Relaxed structures from a DFT study of interstitial O near the interface of HfO2 on Si(001)

They can include metastable forms and reference structures, such as a clean host or a free molecule. Learned potentials proposed many of the starting structures, and made any amorphous part.

A periodic cell (H4Hf39O91Si104), relaxed in r2SCAN:
238
Lattice="10.8885 0 0 0 10.8885 0 -0.3885 -0.5417 31.6355" pbc="T T T"
O 1.326 9.355 0.165
O 1.179 4.126 0.302
Si 7.632 8.364 0.391
Si 0.16 10.491 0.411
Si 5.336 10.672 0.436
Si 2.395 3.055 0.573
Si 7.446 3.203 0.716
Si 5.836 5.024 0.73
Si 10.872 5.187 0.662
Si 2.384 8.223 0.697
Si 1.227 1.31 1.709
Si 9.318 9.483 1.688
Si 6.527 1.345 1.806
Si 9.293 4.036 1.933
Si 3.974 4.126 1.918
Si 6.713 6.801 1.944
Si 3.913 9.494 1.907
Si 1.137 6.749 1.977
Si 8.003 -0.007 3.095
Si 2.544 0.016 3.198
Si 10.717 2.612 3.155
Si 10.622 8.159 3.2
Si 5.219 2.668 3.263
Si 2.59 5.45 3.277
Si 8.062 5.473 3.325
Si 5.281 8.13 3.251
Si 9.343 1.308 4.541
Si 1.191 4.024 4.533
Si 1.149 9.522 4.53
Si 6.666 9.533 4.53
Si 3.88 1.33 4.623
Si 6.625 4.061 4.577
Si 3.908 6.808 4.636
Si 9.391 6.815 4.668
Si 5.291 -0.028 5.921
Si 10.689 -0.032 5.925
Si 8 2.69 5.912
Si 10.764 5.407 5.936
Si 2.514 8.172 5.929
Si 7.986 8.18 5.946
Si 2.526 2.703 5.952
Si 5.267 5.415 5.956
Si 1.159 1.337 7.284
Si 6.638 1.336 7.296
Si 3.898 4.059 7.318
Si 9.367 4.057 7.266
Si 1.204 6.778 7.317
Si 6.631 6.802 7.287
Si 3.908 9.511 7.272
Si 9.347 9.511 7.321
Si 2.546 -0.016 8.616
Si 10.709 2.707 8.645
Si 8.011 5.434 8.61
Si 5.251 8.142 8.64
Si 7.986 -0.02 8.68
Si 5.272 2.692 8.662
Si 2.557 5.424 8.692
Si 10.707 8.135 8.665
Si 3.88 1.327 10.007
Si 9.36 1.358 10.013
Si 1.175 4.049 10.034
Si 6.656 4.091 9.973
Si 3.934 6.785 10.038
Si 9.349 6.761 10.022
Si 1.21 9.508 9.986
Si 6.595 9.495 10.02
Si -0.133 -0.001 11.335
Si 8.014 2.757 11.342
Si 5.219 -0.032 11.377
Si 2.538 2.682 11.393
Si 5.303 5.404 11.376
Si 10.716 5.415 11.403
Si 7.939 8.093 11.358
Si 2.558 8.158 11.363
Si 6.575 1.434 12.619
Si 9.35 9.5 12.579
Si 3.933 4.04 12.721
Si 1.237 6.775 12.721
Si 1.189 1.33 12.791
Si 9.36 4.064 12.791
Si 6.619 6.734 12.806
Si 3.876 9.491 12.787
Si 7.982 0.052 13.798
Si 10.683 8.152 13.951
Si 5.266 2.702 14.127
Si 2.643 5.42 14.093
Si 5.212 8.088 14.138
Si 2.537 -0.024 14.189
Si -0.13 2.732 14.165
Si 7.992 5.374 14.202
Si 6.676 9.6 15.139
Si 9.234 1.325 15.292
Si 9.464 6.769 15.406
Si 1.115 9.422 15.422
Si 1.307 4.098 15.513
Si 3.958 1.311 15.558
Si 6.591 4.027 15.602
Si 3.919 6.729 15.639
Si 8.1 8.342 16.419
Si 10.317 10.6 16.541
Si 5.55 -0.009 16.736
Si 0.335 5.874 16.712
Si 1.978 7.625 16.654
Si 7.679 2.297 16.78
Si 2.908 2.969 16.886
Si 5.142 5.207 17.101
O 9.165 9.487 17.181
O 6.632 1.112 17.319
O 6.962 7.648 17.309
O 4.027 4.022 17.574
O 4.998 9.897 17.945
O 10.574 0.423 18.003
H 8.378 2.84 17.971
H 2.152 8.056 18.059
O -0.013 5.431 18.226
O 2.348 2.33 18.284
O 5.735 5.756 18.529
Hf 5.97 7.997 19.025
Hf 9.209 10.226 19.283
Hf 0.977 1.396 19.441
O 7.71 8.971 19.386
O 1.663 10.288 19.505
O 3.902 7.897 19.552
O 10.539 2.829 19.72
Hf 3.67 10.005 19.674
O 8.576 6.147 19.842
O 8.057 0.892 19.861
O 4.309 1.069 19.917
O 5.95 3.015 20.034
Hf 10.109 4.849 19.954
Hf 3.908 3.176 20.172
O 10.113 8.73 20.246
Hf 6.819 4.964 20.44
O 2.455 4.567 20.464
O 8.485 3.776 20.632
O 5.477 9.735 20.601
O 6.515 7.129 20.74
O 10.473 0.367 20.759
Hf 6.222 0.916 20.761
O 2.071 1.97 21.041
O 4.796 5.071 21.024
Hf 3.317 6.619 21.102
Hf 8.393 7.847 21.164
Hf 9.175 2.006 21.331
Hf 0.845 9.548 21.418
O 0.327 5.26 21.543
O 1.5 7.631 21.534
O 2.936 10.076 21.605
O 7.621 9.865 21.856
O 7.297 1.947 22.184
O 3.992 2.919 22.22
Hf 1.661 3.814 22.287
O 4.411 7.661 22.309
O 9.129 6.328 22.423
O -0.22 2.778 22.47
O 6.882 4.935 22.492
O 5.231 0.485 22.619
Hf 3.205 0.869 22.713
Hf 5.694 9.106 22.72
O 10.14 8.711 22.779
O 3.004 5.488 22.895
Hf 0.152 6.763 22.985
O 1.055 -0.34 23.241
Hf 4.975 4.581 23.181
O 7.401 7.949 23.233
O 9.19 0.728 23.352
O 1.999 2.229 23.656
Hf 8.59 9.715 23.712
Hf 0.18 1.358 23.941
Hf 7.838 5.999 24.03
Hf 6.786 1.485 24.11
O 0.872 5.086 24.07
O 1.634 7.798 24.311
O 5.843 3.217 24.376
O 6.68 10.353 24.374
O 3.309 -0.23 24.473
O 5.759 5.977 24.536
O 4.979 8.593 24.744
O 9.961 6.692 24.847
Hf 2.619 6.098 24.945
O 3.63 4.322 24.995
O -0.258 2.893 25.225
O 8.499 4.489 25.316
Hf 1.655 9.625 25.272
O 5.178 1.286 25.596
O 0.762 0.513 25.741
O 8.863 9.643 25.706
O 7.974 1.527 25.775
Hf 10.549 4.888 25.811
O 7.69 7.11 25.814
Hf 4.779 10.258 25.903
O 0.994 3.19 25.952
Hf 5.722 7.272 26.101
Hf 4.433 3.039 26.2
O 3.726 6.85 26.487
O 1.434 5.862 26.558
Hf 9.44 7.804 26.576
O 0.346 8.808 26.715
O 3.053 9.525 26.791
Hf 7.87 3.275 26.93
O 5.933 4.061 26.983
O 6.243 9.201 27.054
Hf 8.036 -0.147 27.352
O 9.848 3.378 27.418
Hf 0.565 1.793 27.467
O 2.801 2.662 27.452
O 9.926 6.027 27.545
O 9.866 0.497 27.868
O 4.548 0.315 27.986
O 7.166 1.658 28.083
O 6.191 6.707 28.095
Hf 2.472 6.705 28.162
O 8.946 8.904 28.23
O 1.472 0.231 28.575
O 3.792 5.268 28.67
Hf -0.046 9.713 28.717
O 7.882 4.318 28.777
Hf 3.164 9.946 28.842
Hf 10.234 4.647 29.036
Hf 5.926 4.868 28.968
O 1.651 8.481 29.002
O 0.675 2.989 29.111
O 4.914 2.968 29.215
Hf 2.681 3.605 29.213
O 1.321 5.377 29.188
O 4.327 8.336 29.156
Hf 6.34 8.435 29.186
O 6.984 10.37 29.232
Hf 5.7 1.135 29.34
O 7.496 7.353 30.498
O 10.227 10.279 30.531
O 4.396 -0.135 30.629
O 2.769 2.36 30.793
H 7.355 2.317 30.897
O 5.402 5.096 30.869
O 9.821 5.131 30.91
H 2.659 7.012 31.178
O 6.042 8.962 31.59

A periodic cell (H4Hf39O91Si104), relaxed in r2SCAN:
238
Lattice="10.8885 0 0 0 10.8885 0 -0.3885 -0.5417 31.6355" pbc="T T T"
O 1.309 9.33 0.164
O 1.2 4.139 0.278
Si 7.629 8.367 0.363
Si 0.165 10.486 0.409
Si 5.336 10.686 0.411
Si 2.428 3.075 0.524
Si 7.463 3.163 0.732
Si 5.854 4.959 0.7
Si 0.003 5.188 0.678
Si 2.385 8.214 0.691
Si 1.254 1.314 1.674
Si 9.318 9.472 1.676
Si 6.532 1.319 1.817
Si 9.315 4.016 1.927
Si 3.99 4.108 1.913
Si 6.702 6.782 1.884
Si 3.919 9.494 1.884
Si 1.157 6.74 1.991
Si 8.009 -0.03 3.098
Si 10.739 2.595 3.143
Si 2.552 0.014 3.18
Si 5.287 8.114 3.219
Si 10.624 8.15 3.194
Si 5.223 2.648 3.265
Si 2.606 5.433 3.278
Si 8.057 5.462 3.29
Si 9.357 1.294 4.529
Si 1.2 4.009 4.529
Si 1.154 9.518 4.517
Si 6.667 9.507 4.521
Si 3.882 1.313 4.624
Si 6.632 4.052 4.564
Si 3.923 6.8 4.626
Si 9.385 6.798 4.65
Si 5.295 -0.048 5.914
Si 10.697 -0.043 5.921
Si 8.01 2.68 5.899
Si 5.277 5.406 5.95
Si 10.763 5.394 5.923
Si 2.521 8.164 5.915
Si 7.989 8.162 5.941
Si 2.531 2.688 5.953
Si 1.164 1.325 7.285
Si 6.645 1.324 7.284
Si 3.905 4.049 7.312
Si 9.371 4.045 7.261
Si 1.206 6.769 7.304
Si 6.637 6.788 7.288
Si 3.911 9.497 7.269
Si 9.352 9.498 7.314
Si 2.551 -0.028 8.617
Si 10.713 2.697 8.645
Si 8.017 5.421 8.61
Si 5.255 8.129 8.639
Si 7.991 -0.031 8.674
Si 5.279 2.68 8.655
Si 2.559 5.415 8.685
Si 10.712 8.124 8.659
Si 3.886 1.318 10.005
Si 9.363 1.347 10.013
Si 1.179 4.041 10.033
Si 6.66 4.078 9.974
Si 3.935 6.774 10.038
Si 9.355 6.751 10.021
Si 1.213 9.497 9.986
Si 6.6 9.486 10.018
Si -0.13 -0.012 11.338
Si 8.017 2.747 11.345
Si 5.224 -0.04 11.377
Si 2.542 2.673 11.393
Si 5.306 5.394 11.377
Si 10.721 5.406 11.404
Si 2.561 8.148 11.366
Si 7.944 8.083 11.358
Si 6.578 1.425 12.623
Si 9.352 9.49 12.585
Si 3.934 4.031 12.726
Si 1.239 6.768 12.727
Si 1.193 1.321 12.794
Si 9.363 4.057 12.794
Si 6.623 6.725 12.808
Si 3.88 9.483 12.789
Si 7.984 0.041 13.805
Si 10.685 8.144 13.961
Si 5.269 2.693 14.133
Si 2.643 5.412 14.098
Si 5.216 8.081 14.142
Si 2.541 -0.033 14.194
Si -0.128 2.725 14.169
Si 7.995 5.367 14.209
Si 6.679 9.592 15.15
Si 9.235 1.319 15.297
Si 9.467 6.762 15.42
Si 1.117 9.417 15.431
Si 1.307 4.092 15.522
Si 3.96 1.304 15.566
Si 6.592 4.019 15.609
Si 3.919 6.722 15.643
Si 8.108 8.341 16.434
Si 10.323 10.603 16.554
Si 5.55 -0.016 16.747
Si 0.334 5.863 16.734
Si 1.979 7.617 16.664
Si 7.681 2.289 16.789
Si 2.908 2.963 16.894
Si 5.142 5.203 17.107
O 9.174 9.487 17.194
O 6.636 1.102 17.332
O 6.972 7.652 17.33
O 4.027 4.018 17.576
O 10.576 0.438 18.013
H 8.383 2.833 17.977
O 4.994 9.89 17.956
H 2.162 8.053 18.066
O -0.014 5.417 18.247
O 2.342 2.329 18.29
O 5.734 5.756 18.533
Hf 5.965 8.003 19.037
Hf 9.217 10.233 19.296
O 7.706 8.989 19.403
Hf 0.984 1.4 19.459
O 1.655 10.293 19.516
O 3.894 7.888 19.573
Hf 3.658 10.004 19.69
O 10.563 2.84 19.789
O 8.083 0.907 19.875
O 4.317 1.066 19.913
O 8.582 6.152 19.86
O 5.963 3.015 20.029
Hf 10.118 4.858 19.994
Hf 3.926 3.173 20.196
O 10.11 8.741 20.274
Hf 6.826 4.961 20.443
O 2.465 4.56 20.484
O 5.465 9.725 20.612
O 8.499 3.78 20.668
O 6.515 7.132 20.743
O 10.48 0.375 20.777
Hf 6.24 0.902 20.75
O 4.805 5.066 21.039
O 2.075 1.97 21.069
Hf 3.317 6.609 21.122
Hf 8.389 7.852 21.174
Hf 9.197 2.005 21.385
Hf 0.836 9.574 21.456
O 0.347 5.262 21.581
O 1.503 7.645 21.56
O 2.92 10.089 21.616
O 7.598 9.895 21.87
O 7.294 1.945 22.176
O 4.019 2.907 22.237
Hf 1.672 3.8 22.306
O 4.403 7.65 22.326
O 9.148 6.345 22.435
O 6.893 4.957 22.49
O 5.235 0.5 22.608
O -0.218 2.802 22.567
Hf 3.2 0.875 22.742
Hf 5.68 9.104 22.734
O 10.143 8.732 22.809
O 3.019 5.448 22.934
Hf 0.175 6.783 23.005
Hf 5.004 4.564 23.21
O 7.402 7.959 23.224
O 1.033 -0.294 23.279
O 9.202 0.734 23.344
O 2.037 2.248 23.695
Hf 8.58 9.751 23.713
Hf 7.842 6.015 24.021
Hf 0.186 1.412 24.052
Hf 6.684 1.483 24.062
O 0.874 5.09 24.12
O 1.651 7.755 24.331
O 3.346 -0.35 24.4
O 5.944 3.259 24.379
O 6.62 10.333 24.385
O 5.762 5.988 24.528
O 4.98 8.56 24.752
O 9.97 6.763 24.863
Hf 2.644 6.052 24.966
O 3.685 4.3 25.099
O 8.584 4.511 25.275
Hf 1.69 9.61 25.258
O 4.965 1.337 25.471
O 0.291 2.985 25.498
O 9.92 2.169 25.632
O 8.844 9.715 25.713
O 0.962 0.516 25.799
Hf 10.546 5.024 25.846
O 7.693 7.114 25.815
O 7.703 1.422 25.855
Hf 4.808 10.266 25.866
Hf 5.723 7.267 26.095
Hf 4.436 3.021 26.366
O 3.716 6.876 26.496
O 1.477 5.758 26.604
Hf 9.414 7.894 26.582
O 0.344 8.839 26.711
O 3.084 9.526 26.779
Hf 7.978 3.257 26.88
O 6.086 4.088 26.891
O 6.238 9.193 27.062
O 2.555 2.747 27.317
Hf 8.013 -0.111 27.395
Hf 0.504 1.851 27.378
O 9.955 3.626 27.404
O 9.966 6.178 27.582
O 4.58 0.335 27.927
O 9.854 0.543 27.893
O 6.176 6.711 28.1
O 7.252 1.735 28.207
Hf 2.515 6.753 28.186
O 8.935 8.966 28.246
O 1.473 0.281 28.565
O 7.935 4.349 28.74
O 3.79 5.285 28.652
Hf -0.035 9.766 28.712
O 4.788 2.942 28.756
Hf 3.147 9.992 28.792
Hf 5.971 4.849 28.857
O 1.655 8.533 29.001
O 0.617 3.031 29.115
Hf 2.592 3.642 29.139
Hf 10.249 4.769 29.073
O 4.287 8.339 29.142
O 6.911 -0.488 29.222
O 1.335 5.442 29.234
Hf 6.297 8.449 29.177
Hf 5.688 1.181 29.306
O 7.472 7.353 30.468
O 10.232 10.29 30.535
O 4.407 -0.09 30.608
O 2.831 2.444 30.741
O 5.433 4.836 30.774
H 7.297 2.293 30.89
O 9.814 5.187 30.962
H 2.658 7.002 31.172
O 6.036 8.969 31.559

A periodic cell (H4Hf39O91Si104, charge -1, net moment 1 μB), relaxed in r2SCAN:
238
Lattice="10.8885 0 0 0 10.8885 0 -0.3885 -0.5417 31.6355" pbc="T T T"
O 1.378 9.406 0.144
O 6.558 9.671 0.055
O 1.205 4.188 0.337
Si 7.681 8.448 0.379
Si 0.177 10.501 0.382
Si 2.411 3.095 0.542
Si 5.492 10.851 0.534
Si 5.874 4.978 0.723
Si -0.005 5.239 0.668
Si 2.45 8.283 0.667
Si 7.515 3.205 0.776
Si 1.248 1.335 1.677
Si 9.379 9.495 1.717
Si 4.017 4.104 1.923
Si 6.731 6.826 1.876
Si 3.984 9.571 1.866
Si 6.65 1.401 1.972
Si 9.343 4.069 1.966
Si 1.199 6.797 1.955
Si 2.578 0.041 3.175
Si 8.098 -0.006 3.171
Si 10.761 2.626 3.161
Si 5.315 8.157 3.212
Si 10.681 8.172 3.214
Si 5.257 2.699 3.329
Si 2.631 5.464 3.256
Si 8.07 5.51 3.308
Si 1.235 4.038 4.526
Si 1.199 9.545 4.532
Si 6.704 9.525 4.535
Si 3.904 1.332 4.634
Si 9.419 1.325 4.583
Si 6.662 4.102 4.604
Si 3.953 6.827 4.612
Si 9.421 6.825 4.659
Si 5.32 -0.035 5.922
Si 8.036 2.703 5.923
Si 10.789 5.407 5.929
Si 2.555 8.176 5.924
Si 10.749 -0.026 5.956
Si 2.556 2.711 5.958
Si 5.296 5.445 5.97
Si 8.021 8.178 5.956
Si 1.208 1.344 7.306
Si 6.668 1.334 7.292
Si 3.93 4.064 7.316
Si 9.405 4.059 7.276
Si 1.233 6.777 7.305
Si 6.668 6.807 7.303
Si 3.945 9.503 7.279
Si 9.382 9.51 7.325
Si 2.586 -0.024 8.632
Si 8.04 5.427 8.624
Si 8.011 -0.027 8.686
Si 5.297 2.686 8.662
Si 10.739 2.701 8.661
Si 2.578 5.416 8.694
Si 5.284 8.137 8.657
Si 10.735 8.123 8.669
Si 3.918 1.317 10.018
Si 9.389 1.343 10.016
Si 1.204 4.038 10.046
Si 6.681 4.074 9.974
Si 3.959 6.767 10.036
Si 9.378 6.75 10.031
Si 1.235 9.497 9.984
Si 6.626 9.486 10.033
Si -0.113 -0.024 11.346
Si 8.03 2.731 11.349
Si 5.247 -0.05 11.402
Si 2.561 2.656 11.411
Si 5.325 5.382 11.382
Si 10.732 5.394 11.42
Si 2.578 8.138 11.36
Si 7.967 8.081 11.382
Si 6.613 1.401 12.639
Si 9.383 9.478 12.607
Si 3.965 4.006 12.723
Si 1.257 6.76 12.714
Si 1.21 1.294 12.803
Si 9.372 4.029 12.794
Si 6.641 6.709 12.81
Si 3.888 9.462 12.787
Si 8.023 0.029 13.862
Si 10.715 8.128 13.986
Si 5.291 2.655 14.146
Si 2.654 5.395 14.076
Si 5.222 8.06 14.147
Si 2.541 -0.08 14.214
Si -0.135 2.682 14.175
Si 7.999 5.335 14.214
Si 6.682 9.567 15.148
Si 9.277 1.282 15.378
Si 9.479 6.725 15.395
Si 3.978 1.246 15.547
Si 1.306 4.066 15.456
Si 1.117 9.391 15.487
Si 6.606 3.983 15.61
Si 3.917 6.691 15.62
Si 8.097 8.28 16.458
Si 0.349 5.821 16.726
Si 1.999 7.579 16.688
Si 10.303 10.525 16.679
Si 5.573 -0.065 16.795
Si 7.696 2.273 16.83
Si 2.866 2.899 16.847
Si 5.104 5.139 17.072
O 6.896 7.499 17.173
O 9.151 9.396 17.185
O 6.635 1.09 17.311
O 3.982 3.96 17.466
H 8.36 2.831 18.029
O 5.061 9.805 17.964
O 10.557 0.289 18.143
H 2.227 7.975 18.093
O 2.204 2.241 18.152
O -0.01 5.316 18.198
O 5.651 5.682 18.502
Hf 5.968 7.844 18.97
O 7.732 8.762 19.256
Hf 1.008 1.336 19.503
Hf 9.196 10.096 19.544
O 3.962 7.875 19.598
O 1.783 10.269 19.593
O 8.537 6.001 19.727
O 4.345 1.074 19.752
O 10.569 2.781 19.761
Hf 3.775 10.008 19.791
O 8.055 0.883 19.882
O 5.949 2.99 20.037
Hf 10.106 4.786 19.972
Hf 3.904 3.148 20.334
O 10.302 8.569 20.267
O 2.512 4.583 20.416
Hf 6.835 4.853 20.508
O 8.515 3.715 20.688
O 6.481 6.967 20.667
O 5.624 9.775 20.725
O 10.573 0.336 20.841
Hf 6.199 0.984 20.775
O 2.113 1.995 21.062
O 4.837 4.976 21.141
Hf 3.372 6.546 21.135
Hf 8.336 7.703 21.077
Hf 9.206 1.936 21.388
O 0.384 5.283 21.483
Hf 0.95 9.538 21.498
O 8.412 9.739 21.467
O 1.627 7.608 21.595
O 3.103 10.017 21.716
O 7.314 1.952 22.188
O 3.909 2.955 22.345
Hf 1.631 3.824 22.287
O 9.183 6.3 22.341
O 4.425 7.576 22.377
O 5.023 0.679 22.482
O 10.606 2.855 22.544
O 6.918 4.832 22.572
Hf 5.047 9.355 22.85
O 3.027 5.404 22.953
Hf 0.186 6.772 22.963
O 10.481 8.784 22.992
Hf 3.147 0.966 23.104
O 7.501 7.949 23.063
O 1.177 -0.101 23.287
Hf 5.034 4.441 23.338
O 9.203 0.769 23.373
Hf 8.62 9.63 23.502
O 6.78 10.42 23.595
O 1.889 2.408 23.728
Hf 7.806 6.082 23.973
Hf 0.095 1.557 24.149
O 0.819 5.072 24.052
Hf 7.121 1.434 24.182
O 3.451 10.027 24.188
O 1.656 7.683 24.362
O 5.879 2.973 24.534
O 5.698 5.978 24.52
O 9.88 6.729 24.785
O 5.301 8.688 24.833
Hf 2.592 5.967 24.951
O 3.667 4.242 25.143
O 3.86 1.284 25.186
O 8.497 4.502 25.191
Hf 1.537 9.564 25.161
O 0.195 2.952 25.568
O 8.653 9.664 25.572
O 8.414 1.747 25.743
O 0.749 0.474 25.791
Hf 10.447 4.887 25.758
O 7.601 7.03 25.846
O 6.291 0.588 25.942
Hf 4.678 10.331 25.902
Hf 5.645 7.246 26.161
Hf 4.28 2.853 26.335
O 1.373 5.653 26.549
O 3.6 6.897 26.475
Hf 9.315 7.868 26.501
O 0.241 8.816 26.616
O 2.905 9.554 26.719
Hf 7.77 3.383 26.854
O 5.87 4.169 26.899
Hf 7.859 -0.03 27.187
O 6.036 9.11 27.165
Hf 0.385 1.909 27.367
O 2.422 2.764 27.358
O 9.753 3.533 27.375
O 9.869 6.124 27.496
O 9.752 0.553 27.828
O 4.371 0.438 27.919
O 7.123 1.847 28.061
Hf 2.235 6.679 28.094
O 8.823 8.968 28.146
O 5.98 6.763 28.197
O 1.335 0.294 28.587
Hf -0.213 9.801 28.637
O 7.794 4.469 28.739
O 3.597 5.361 28.738
Hf 2.965 9.982 28.662
O 4.644 2.99 28.788
Hf 5.774 4.882 28.849
O 1.535 8.491 28.896
Hf 10.018 4.744 29.016
O 6.872 -0.375 29.106
O 0.454 3.048 29.119
Hf 5.596 1.228 29.246
Hf 2.442 3.664 29.153
O 1.127 5.433 29.214
Hf 6.26 8.562 29.182
O 4.309 8.712 29.443
O 7.496 7.464 30.486
O 10.16 10.239 30.525
O 2.722 2.446 30.732
O 5.372 4.838 30.809
O 4.676 0.288 30.86
H 7.366 2.285 30.96
O 9.748 5.159 30.964
H 2.702 7.049 31.154

A periodic cell (H4Hf39O91Si104), relaxed in r2SCAN:
238
Lattice="10.8885 0 0 0 10.8885 0 -0.3885 -0.5417 31.6355" pbc="T T T"
O 6.576 9.681 0.081
O 1.389 9.412 0.152
O 1.206 4.187 0.357
Si 7.692 8.456 0.384
Si 0.186 10.504 0.377
Si 2.417 3.101 0.547
Si 5.504 10.861 0.537
Si 5.886 4.982 0.723
Si -0.001 5.246 0.669
Si 2.463 8.288 0.664
Si 7.527 3.21 0.777
Si 1.253 1.34 1.681
Si 9.389 9.503 1.724
Si 4.026 4.112 1.928
Si 6.74 6.833 1.881
Si 3.993 9.578 1.866
Si 6.658 1.412 1.978
Si 9.346 4.078 1.971
Si 1.208 6.804 1.954
Si 2.583 0.046 3.174
Si 8.104 0.004 3.175
Si 10.766 2.633 3.162
Si 5.322 8.166 3.212
Si 10.688 8.18 3.215
Si 5.263 2.709 3.335
Si 2.633 5.47 3.257
Si 8.075 5.519 3.313
Si 1.244 4.04 4.525
Si 1.212 9.545 4.531
Si 6.715 9.528 4.535
Si 3.914 1.332 4.633
Si 9.431 1.326 4.585
Si 6.676 4.104 4.608
Si 3.967 6.827 4.609
Si 9.433 6.829 4.66
Si 5.328 -0.032 5.925
Si 8.046 2.706 5.928
Si 10.798 5.409 5.931
Si 2.564 8.178 5.925
Si 10.759 -0.024 5.959
Si 2.564 2.714 5.958
Si 5.304 5.45 5.973
Si 8.03 8.184 5.957
Si 1.226 1.339 7.303
Si 6.684 1.331 7.291
Si 3.945 4.06 7.311
Si 9.421 4.056 7.277
Si 1.25 6.773 7.302
Si 6.686 6.804 7.301
Si 3.961 9.498 7.276
Si 9.398 9.507 7.323
Si 2.598 -0.026 8.635
Si 8.053 5.425 8.628
Si 8.023 -0.028 8.688
Si 5.31 2.685 8.664
Si 10.753 2.7 8.663
Si 2.591 5.414 8.696
Si 5.297 8.136 8.659
Si 10.749 8.122 8.67
Si 3.937 1.31 10.014
Si 9.408 1.337 10.013
Si 1.225 4.03 10.043
Si 6.698 4.067 9.972
Si 9.398 6.744 10.029
Si 3.978 6.759 10.032
Si 1.252 9.489 9.982
Si 6.646 9.478 10.031
Si -0.099 -0.03 11.35
Si 5.263 -0.056 11.405
Si 2.578 2.65 11.415
Si 8.047 2.727 11.35
Si -0.14 5.388 11.423
Si 5.34 5.377 11.386
Si 2.593 8.131 11.361
Si 7.984 8.077 11.387
Si 6.633 1.392 12.635
Si 9.404 9.467 12.608
Si 3.985 3.997 12.722
Si 1.277 6.749 12.712
Si 1.228 1.284 12.801
Si 9.39 4.021 12.791
Si 6.662 6.701 12.808
Si 3.906 9.453 12.782
Si 8.042 0.022 13.874
Si -0.155 8.12 13.995
Si 2.671 5.387 14.082
Si 2.558 -0.09 14.217
Si -0.12 2.674 14.177
Si 5.314 2.65 14.151
Si 8.014 5.327 14.221
Si 5.237 8.052 14.151
Si 6.687 9.564 15.144
Si 9.293 1.282 15.383
Si 1.314 4.061 15.448
Si 9.492 6.717 15.396
Si 3.996 1.241 15.534
Si 1.136 9.384 15.49
Si 6.624 3.978 15.614
Si 3.933 6.687 15.622
Si 8.101 8.275 16.478
Si 0.365 5.818 16.74
Si 2.02 7.578 16.699
Si 10.319 10.522 16.686
Si 5.586 -0.068 16.806
Si 7.714 2.271 16.846
Si 2.876 2.892 16.848
Si 5.116 5.136 17.081
O 6.893 7.493 17.17
O 9.163 9.392 17.17
O 6.649 1.086 17.306
O 3.992 3.955 17.449
H 8.372 2.829 18.046
O 5.068 9.797 17.957
O 10.571 0.28 18.146
O 2.208 2.217 18.133
H 2.254 7.974 18.102
O 0.011 5.302 18.203
O 5.659 5.677 18.506
Hf 5.981 7.839 18.995
O 7.758 8.746 19.244
Hf 1.025 1.327 19.514
O 3.974 7.864 19.599
Hf 9.212 10.089 19.555
O 1.794 10.256 19.591
O 4.365 1.062 19.746
O 8.554 5.985 19.723
O 10.585 2.771 19.759
Hf 3.784 9.999 19.797
O 8.074 0.879 19.876
O 5.972 2.978 20.038
Hf 10.123 4.773 19.986
O 10.318 8.555 20.265
Hf 3.931 3.134 20.357
O 2.537 4.566 20.417
Hf 6.857 4.838 20.523
O 8.537 3.704 20.703
O 6.506 6.955 20.675
O 5.643 9.751 20.709
O 10.591 0.325 20.845
Hf 6.219 0.967 20.773
O 2.135 1.983 21.064
Hf 3.385 6.53 21.141
Hf 8.367 7.69 21.079
O 4.86 4.962 21.152
Hf 9.222 1.921 21.398
O 0.411 5.271 21.486
Hf 0.967 9.524 21.503
O 8.42 9.732 21.463
O 1.644 7.596 21.596
O 3.116 10 21.717
O 7.328 1.934 22.188
Hf 1.65 3.81 22.297
O 9.203 6.279 22.335
O 3.928 2.942 22.361
O 4.446 7.562 22.375
O 5.033 0.657 22.468
O -0.263 2.841 22.547
O 6.939 4.816 22.581
Hf 5.067 9.339 22.852
O 3.044 5.393 22.956
Hf 0.205 6.759 22.967
O 10.488 8.767 22.979
Hf 3.165 0.949 23.113
O 7.526 7.936 23.062
O 1.193 -0.12 23.293
Hf 5.054 4.431 23.348
O 9.22 0.758 23.373
Hf 8.634 9.619 23.505
O 6.795 10.411 23.595
O 1.905 2.391 23.732
Hf 7.826 6.071 23.977
O 0.837 5.058 24.055
Hf 7.143 1.425 24.188
Hf 0.111 1.542 24.157
O 3.472 10.011 24.189
O 1.668 7.672 24.363
O 5.899 2.962 24.54
O 5.719 5.968 24.523
O 9.897 6.718 24.784
O 5.323 8.675 24.83
Hf 2.609 5.957 24.954
O 3.685 4.232 25.145
O 3.882 1.271 25.183
O 8.515 4.491 25.194
Hf 1.558 9.552 25.169
O 0.214 2.94 25.572
O 8.675 9.655 25.571
O 8.437 1.737 25.746
O 0.771 0.463 25.796
Hf 10.465 4.875 25.76
O 7.619 7.02 25.849
O 6.313 0.578 25.944
Hf 4.702 10.319 25.901
Hf 5.662 7.234 26.162
Hf 4.299 2.841 26.335
O 3.615 6.89 26.475
Hf 9.333 7.857 26.503
O 1.39 5.641 26.551
O 0.262 8.804 26.623
O 2.929 9.544 26.721
Hf 7.788 3.375 26.857
O 5.885 4.158 26.904
Hf 7.883 -0.036 27.189
O 6.05 9.1 27.164
Hf 0.406 1.901 27.372
O 2.444 2.755 27.36
O 9.771 3.524 27.379
O 9.889 6.115 27.498
O 9.774 0.544 27.83
O 4.39 0.435 27.916
O 7.145 1.839 28.063
Hf 2.249 6.672 28.093
O 8.841 8.96 28.145
O 5.997 6.755 28.198
O 1.355 0.286 28.594
Hf -0.192 9.791 28.634
O 7.81 4.462 28.742
O 3.614 5.358 28.736
Hf 2.985 9.977 28.662
O 4.663 2.985 28.802
Hf 5.792 4.875 28.849
O 1.558 8.485 28.902
Hf 10.036 4.737 29.017
O 6.892 -0.383 29.106
O 0.475 3.042 29.123
Hf 5.615 1.221 29.243
Hf 2.464 3.661 29.152
O 1.145 5.428 29.22
Hf 6.278 8.556 29.176
O 4.334 8.72 29.459
O 7.509 7.468 30.496
O 10.167 10.237 30.524
O 2.736 2.455 30.744
O 5.382 4.848 30.814
O 4.694 0.299 30.867
H 7.39 2.286 30.966
O 9.756 5.161 30.965
H 2.715 7.053 31.153
